First-principles data

Formula	Space group	Method	Result
Ca2Pb4Se3Br6	P-3m1	r2SCAN+rVV10	electron density-of-states effective mass 0.45 m_e; minimum directional electron effective mass 0.21 m_e; CB to CB+1 separation ΔE at the CBM k-point 0.81 eV; hole DOS mass 0.61 m_e; smallest principal effective mass of holes 0.33 m_e; splitting between the top two valence bands at the VBM 0.63 eV
bismuth(V) fluoride	I4/m	r²SCAN	electron density-of-states effective mass 1.04 m_e; minimum directional electron effective mass 0.86 m_e; m*e along the heaviest axis 1.21 m_e; CB to CB+1 separation ΔE at the CBM k-point 5.00 eV; hole DOS mass 24.98 m_e; smallest principal effective mass of holes 14.09 m_e